Calculated properties

DFT-PBEsol gives an isolated Mg adatom on F-passivated Si(111) with one F per top-layer Si atom (remark: the same calculation in r2SCAN+rVV10 missed its lab check on barriers; an idealized termination) a hopping diffusion barrier in the easiest direction of 0.445 eV.
DFT-r2SCAN predicts that an In atom (bonded to 5 O; to 6 O without the defect; 2.13 Å from the defect) at an O vacancy with one H 2.6 Å away (charge -1; as H on metal; the missing O was bonded to 2 In and 2 Zn; the metals nearest to the vacant site are Zn at 1.6 Å, In at 1.9 Å, In at 2.1 Å, Zn at 2.5 Å and Zn at 3.5 Å) in amorphous multicomponent oxide with In, Ga and Zn cations in a mole ratio of 2:1:1 (remark: such values missed their lab check, which had only other elements; a learned potential made the glass; metals trap two of the electrons, and in HSE06 such forms are almost never as stable as charge +1) has a quadrupole coupling C_Q of ¹¹⁵In of -133 MHz and a field-gradient asymmetry η of 0.29.
rev-vdW-DF2//r2SCAN+rVV10 gives the reaction SiH3* → SiH2* + H* (further dissociation; following SiH3(NiPr2) → SiH3* + NiPr2*; the grafted Si is bonded to one Ge of the surface) on bare Ge(100)-p(2×2), buckled-dimer reconstruction (1.28 nm² cell) (remark: not checked against measurements; a state may be no true minimum) a reaction energy of 0.63 eV.
DFT-HSE06 gives Ga on As's site near the interface of Al2O3 on cation-terminated In0.5Ga0.5As(001) (0.7 Å into the In0.5Ga0.5As from interface 2, the lower cation-terminated (001) face of In0.5Ga0.5As against Al2O3, at a site bonded to 2 Ga + 2 In) (remark: one site in one model; its depth differs with its charge) a net spin moment (charge state -2) of 0.00 μB, a length of the Ga atom's shortest bond, to Ga (charge state -2) of 2.417 Å and an intrinsic atomic orbital (IAO) charge of the Ga atom (charge state -2) of -0.47 e.
LAK on r2SCAN geometries predicts that a Ga atom (neighbours O at 1.85, 1.88, 1.89 and 1.91 Å; nearest metal Zn at 2.93 Å; 2.15 Å from the defect) at an O vacancy (charge +2; the missing O was bonded to 1 In and 2 Ga; nearest metals Ga at 1.9 Å, In at 2.0 Å, Ga at 2.2 Å, In at 2.9 Å and Ga at 3.6 Å) in amorphous multicomponent oxide with In, Ga and Zn cations in a mole ratio of 2:3:1 (remark: such values missed their lab check; a learned potential made the glass; includes a lasting rearrangement of the glass) has a quadrupole coupling C_Q of ⁷¹Ga of 29.8 MHz and a field-gradient asymmetry η of 0.39.
DFT-r2SCAN gives the V<sub>O</sub>-V<sub>O</sub> complex in zircon (ZrSiO<sub>4</sub>) (charge -2) (remark: such values missed their lab check, which had only other elements) an initial-state Zr 3d binding-energy shift from the perfect crystal (one atom 1.3 Å from the defect's centre) of -2.21 eV, an initial-state Zr 3d binding-energy shift from the perfect crystal (one atom 2.9 Å from the defect's centre) of -0.56 eV and an initial-state Zr 3d binding-energy shift from the perfect crystal (one atom 3.5 Å from the defect's centre) of -1.41 eV.
DFT-HSE06 gives an O vacancy with added N near the interface of GeO2 on Ge(001) (0.4 Å into the amorphous GeO2 from interface 1) (remark: one site in one model) a net spin moment (charge state -1) of 0.00 μB, a length of the N atom's shortest bond, to Ge (charge state -1) of 1.749 Å and an intrinsic atomic orbital (IAO) charge of the N atom (charge state -1) of -1.05 e.
HSE06 ΔSCF on r2SCAN+rVV10 geometries gives a Cl atom (in CH3AlCl; bonded to Al) of reacted AlMe2Cl (split into CH3AlCl2 (with Cl from the slab, on Cl) and CH3 (on Si)) on (101) facet of SiO<sub>2</sub> in the α-cristobalite phase capped with 4.9 Cl per nm² (coverage 0.61 per nm²) (remark: its lab check passed, but had no case like this; other products may be lower) a core-level Cl 2p3/2 binding energy (from the vacuum level of the adsorbate-free surface, calibrated to one measured line) of 204.67 eV.
PBEsol on HSE06 geometries predicts that the N<sub>O</sub>-Y<sub>Hf</sub> complex in monoclinic hafnium oxide (charge +3, spin 1/2, on the O site with 3 Hf at a mean 2.08 Å, about C1 symmetry, nucleus: N with 2 O at 1.34 to 1.36 Å, 2 Hf at 2.47 to 2.58 Å and 1 Y at 2.95 Å, part of the defect and with the most spin) has an isotropic ¹⁴N hyperfine coupling a of 24.6 MHz, an axial ¹⁴N hyperfine coupling b (A∥ = a + 2b) of 36.1 MHz, a quadrupole coupling eQVzz/h of ¹⁴N of 4.84 MHz and a net spin on the atom (in its Voronoi cell) of 0.594 electrons.
r2SCAN with half a core hole predicts that an O atom (neighbours Ga at 1.87 Å (which has 4 O), Ga at 1.88 Å (4 O), Ga at 1.97 Å (4 O); 1.99 Å from the defect) at an O vacancy (charge +2; the missing O was bonded to 1 In and 2 Ga; nearest metals Ga at 2.1 Å, Ga at 2.3 Å, In at 2.4 Å, Ga at 3.1 Å and Ga at 3.2 Å) in amorphous indium-gallium oxide (1:5 In:Ga) (remark: such values missed their lab check; a learned potential made the glass; includes a lasting rearrangement of the glass) has a shift of the onset of the O K-edge absorption (relative to the same atom without the defect) of 0.35 eV and a shift of the centroid of the O K-edge absorption (relative to the same atom without the defect) of -0.06 eV.
DFT-r2SCAN gives the Be<sub>Si</sub>-Cl<sub>C</sub> complex in 4H-silicon carbide in P6<sub>3</sub>mc, hexagonal (on the hexagonal site of C and the quasi-cubic site of Si, net spin 1 μB at charge 0 and 0 μB at charge -1) (remark: depends on the cell's size; such values missed their lab check) a relaxation energy (charge 0, from the geometry of charge -1) of 0.51 eV, a Huang Rhys factor (charge 0, from the geometry of charge -1) of 8.2, an effective phonon energy (charge 0, along the 0/-1 configuration coordinate) of 56 meV, a relaxation energy (charge -1, from the geometry of charge 0) of 0.37 eV, a Huang Rhys factor (charge -1, from the geometry of charge 0) of 5.7 and an effective phonon energy (charge -1, along the 0/-1 configuration coordinate) of 56 meV.
DFT-r2SCAN gives an O atom (bonded to 2 In and 2 Zn; 3.18 Å from the defect) at two interstitial H from a split H2 (charge 0; as one H on metal and a hydroxyl; the metals nearest to either H are Zn at 1.6 Å, Zn at 2.3 Å, Zn at 2.4 Å, Zn at 2.4 Å and Zn at 2.6 Å) in amorphous In-Zn oxide (In:Zn = 1:3) (remark: such values missed their lab check; a learned potential made the glass) a quadrupole coupling C_Q of ¹⁷O of -2.18 MHz and a field-gradient asymmetry η of 0.62.
HSE06 + one-dimensional multiphonon theory gives the Al<sub>Zn</sub>-O<sub>i</sub> complex in monoclinic InGaZnO<sub>4</sub> (IGZO) in P2/m, monoclinic (with its cations ordered, net spin 1 μB at charge 0 and 0 μB at charge -1) (remark: one charge is never the lowest (negative U); other routes probably dominate; such values missed their lab check badly, and real capture can be far faster) a direct multiphonon capture cross-section at 300 K (hole capture at charge -1) of 2.8e-16 cm², a direct multiphonon capture cross-section at 150 K (hole capture at charge -1) of 3.4e-16 cm², a direct multiphonon capture cross-section at 450 K (hole capture at charge -1) of 3e-16 cm², a direct multiphonon capture coefficient at 300 K (hole capture at charge -1) of 2.3e-09 cm³/s and an activation energy of the capture cross-section near 300 K (hole capture at charge -1) of 0.00 eV.
r2SCAN-D4/SMD//B3LYP-D4 gives the aqueous cleavage of the Si-Si bond of SiH(OSiH3)2-SiH3 (a cluster model of silicon's native oxide) by F⁻ with NH4⁺ (3 further explicit waters, etchant at 1 mol/L, its parts already together, associative path) (remark: this method missed its lab check; B3LYP-D4 and ωB97M-V disagree, so the saddle may be misplaced) a Gibbs energy barrier at 25 °C (largest rise from the reactants or any minimum reached first) of 60.3 kJ/mol and a log10 of the Eyring rate per bond in s⁻¹ (25 °C, 1 mol/L of preassociated etchant) of 2.2.
RPBE//rev-vdW-DF2 predicts that Ir(acac)(CO)2 adsorbed on Ir(111) precovered with 5.6 NH per nm² (1.61 nm² cell, acac: acetylacetonate) (remark: the same calculation in rev-vdW-DF2 missed its lab check on clean surfaces; the layer has a lower arrangement that the search missed; the search may have missed a lower arrangement of the layer) has an adsorption energy (negative if bound) of -0.09 eV.
optB88-vdW//rev-vdW-DF2 gives dissociation of adsorbed Si<sub>2</sub>Cl<sub>6</sub> into SiCl<sub>2</sub>SiCl<sub>3</sub>* and Cl* on Ni-terminated δ-Ni<sub>2</sub>Si(100) (lattice parameters b < a < c) bearing 13.4 Si atoms per nm² (1.05 nm² cell) (remark: the same calculation in rev-vdW-DF2 missed its lab check on clean surfaces' barriers; the saddle is mainly another motion than the bond's breaking) an activation barrier from the adsorbed reactant of 0.47 eV and an energy of the transition state relative to the gas-phase reactant of -0.29 eV.
DFT-r2SCAN predicts that the Mg<sub>Ga</sub>-S<sub>O</sub> complex in monoclinic gallium oxide (charge +3, at a 6-fold site of Ga and a 3-fold site of O, C1 symmetry, local vibrational mode: the highest of 2, mainly a stretch of O-S) (remark: its lab check passed, but had no case like this; may lie within the host's longitudinal optical band) has a harmonic wavenumber of 847 cm-1, a harmonic wavenumber (³⁴S in place of ³²S at the defect's S) of 840 cm-1 and a harmonic wavenumber (¹⁸O in place of ¹⁶O at an O 1.60 Å from the defect's S) of 821 cm-1.
PBEsol ΔSCF on r2SCAN+rVV10 geometries predicts that a C atom (bonded to 3 H and N; C-N 1.45 Å) of intact adsorbed Sn(NMe2)4 on adsorbate-free cubic-phase TaN(100) with structural distortion (coverage 0.65 per nm²) (remark: not checked against measurements; the thin slab distorts; the surface is metastable, as it has a lower form; the slab is probably too thin, so it may be 0.4 eV off; at best metastable, as a reacted form is lower; the hole is probably overscreened in this small cell; a charge-transfer final state, so the main line may lie higher) has a core-level C 1s binding-energy shift (relative to C bonded to 3 H and N in gaseous Sn(NMe2)4, after adding the adsorbate-free surface's work function) of -0.95 eV.
PBE0-D3(BJ)//ωB97X-D3(BJ) gives gaseous LaCl3(PMe3) (name: trichloro(trimethylphosphine)lanthanum) (remark: not checked against measurements) a vertical ionization energy of 9.37 eV, an adiabatic ionization energy of 8.09 eV, a vertical electron affinity of 0.27 eV, an adiabatic electron affinity of 0.72 eV and an anion vertical detachment energy of 1.19 eV.
PBEsol on r2SCAN geometries gives beryllium diffusion via vacancies in hexagonal MoC (molybdenum monocarbide) in P-6m2, hexagonal (on C's site, paired with a vacancy of C) (remark: not checked against measurements; activation energies built on it missed their lab check) a migration barrier (within the (001) plane) of 2.29 eV, a upper bound on the migration barrier (in all three dimensions) of 4.42 eV and a top of the highest hop in which the guest moves (above the lowest guest-vacancy pair) of 0.81 eV.
rev-vdW-DF2 predicts that the band of the C-H stretch of CH3 bonded to two Rh (the higher in wavenumber of 2 such; one mode per cell) at the reacting site after the step AlMe3 → AlMe2* + Me* on bare Rh(111) (1.0 nm² cell) (remark: such values missed their lab check in r2SCAN+rVV10; the product may have lower forms) has a harmonic wavenumber of 2909 cm-1.
DFT-r2SCAN predicts that an O atom (neighbours Zn at 1.99 Å (which has 4 O), Zn at 2.02 Å (4 O), Zn at 2.05 Å (4 O), Zn at 2.20 Å (4 O)) in amorphous indium-zinc oxide (1:5 In:Zn) (defect-free, quenched sample 5) (remark: not checked against measurements; a learned potential made the glass) has an initial-state O 1s binding-energy shift (relative to its element's mean in the defect-free film) of -0.04 eV.
PBEsol ΔSCF on r2SCAN+rVV10 geometries predicts that an F atom (bonded to W, and to Zr of the surface; one of 3 alike) of intact adsorbed WF6 on hydroxylated m-ZrO<sub>2</sub>(-111) slab with 4.5 bridge-bonded OH per nm² of surface (coverage 0.75 per nm²) (remark: not checked against measurements; a bond of the surface opens) has a core-level F 1s binding-energy shift (relative to F bonded to W in gaseous WF6) of -3.58 eV.
harmonic transition-state theory on rev-vdW-DF2 predicts that the reaction Co(iPr-dad)2* → Co(CH3CH(CH3)NCHCNCH(CH3)CH3)(iPr-dad)* + H* on Si-terminated CoSi2(111) precovered with 6.1 H per nm² (1.49 nm² cell, iPr-dad: 1,4-diisopropyl-1,4-diazabutadiene) (remark: this method missed its lab check on clean surfaces' barriers; may be too fast, as any rise to the separated fragments isn't counted) has a log10 of the forward rate constant in s⁻¹ (200 °C) of 2.0, a log10 of the forward rate constant in s⁻¹ (300 °C) of 3.8 and a log10 of the forward rate constant in s⁻¹ (400 °C) of 5.1.
r2SCAN+rVV10 gives an orthorhombic (Pca2_1) HfO<sub>2</sub>(001) ferroelectric capacitor with Rh(110) electrodes at zero bias (8 cation planes thick, fcc Rh strained to fit the film, abrupt single-domain model, polarization counted from cubic fluorite, polarized from bottom to top, with one O moved from the film's outermost layer into the electrode at the bottom interface, one per 79 Å², neutral cell, planes counted from the interface that the polarization points away from) (remark: not checked against measurements) a mean cation Bader charge in cation plane 1 of 2.54 e, a mean cation Bader charge in cation plane 2 of 2.65 e, a mean cation Bader charge in cation plane 3 of 2.65 e, a mean cation Bader charge in cation plane 4 of 2.65 e, a mean cation Bader charge in cation plane 5 of 2.66 e and a mean cation Bader charge in cation plane 6 of 2.66 e.
PBEsol on HSE06 geometries predicts that Mg on C's site next to O on C's site in C in Fd-3m (charge 0, spin 1, about Cs symmetry, nucleus: C with 4 C at 1.53 to 1.55 Å, 2.32 Å from the atom with the most spin, mean of 2 alike) (remark: the ground state is unsure) has an isotropic ¹³C hyperfine coupling a of 20.0 MHz, an axial ¹³C hyperfine coupling b (A∥ = a + 2b) of 2.57 MHz and a net spin on the atom (in its Voronoi cell) of 0.043 electrons.
PBEsol at r2SCAN's lattice gives the In<sub>Cd</sub>-H<sub>i</sub> complex in zincblende cadmium telluride (charge 0, C3v symmetry, local vibrational mode: the 2nd highest of 3, a bend or wag of H across its bond to In, 2-fold degenerate) a harmonic wavenumber (64-site cell, one k-point) of 514 cm-1.
DD-r2SCAN + one-dimensional multiphonon theory with HSE06 coupling predicts that N<sub>O</sub> in tetragonal germanium dioxide (net spin 1 μB at charge 0 and 0 μB at charge -1) (remark: other routes probably dominate; depends on where the coupling is taken; such values missed their lab check badly, and real capture can be far faster) has a direct multiphonon capture cross-section at 300 K (electron capture at charge 0) of 9.1e-19 cm².
HISS gives V<sub>Ti</sub> in rutile (titanium dioxide) (net spin 1 μB at charge -3 and 0 μB at charge -4) (remark: one charge is never the lowest (negative U); depends on the cell's size) a mass-weighted displacement ΔQ between the charge states (-3/-4) of 2.89 amu^½ Å and a largest displacement of an atom between the charge states (-3/-4) of 0.26 Å.
HSE06-D3(BJ)//r2SCAN+rVV10 gives the etch step (*N)2(*NH)SiCl + HF(g) + HF(g) → (*N)(*NH)SiClF + *NH + HF(g) (HF breaking the Si-N back bond (to *N), with a second HF as the proton's relay) on (0001)-oriented β-Si<sub>3</sub>N<sub>4</sub> capped with Cl and NH at respective areal densities of 6.0 and 6.0 per nm² (1.50 nm² cell) (remark: not checked against measurements; a better way to the gas may need less) a desorption energy of the gaseous product of 0.21 eV.
r2SCAN+rVV10 on rescaled r2SCAN geometries gives P bound to the Zr vacancy in orthorhombic ZrSi<sub>2</sub> (zirconium disilicide) in Cmcm, orthorhombic (remark: not checked against measurements) a log10 of the vacancies per host atom needed to trap half of the P (100 °C) of -33.9, a log10 of the vacancies per host atom needed to trap half of the P (400 °C) of -18.9 and a log10 of the vacancies per host atom needed to trap half of the P (800 °C) of -11.9.
LAK on r2SCAN geometries gives an In atom (bonded to 6 O; 3.23 Å from the defect) at interstitial H (charge -1; as a hydroxyl; nearest metals Ga at 2.6 Å, In at 2.7 Å, In at 2.7 Å, In at 2.8 Å and Ga at 3.0 Å) in amorphous indium-gallium oxide (2:1 In:Ga) (remark: such values missed their lab check, which had only other elements; a learned potential made the glass; it may ionize in a larger cell; metals trap two of the electrons, and in HSE06 such forms are almost never as stable as charge +1) a quadrupole coupling C_Q of ¹¹⁵In of 196 MHz.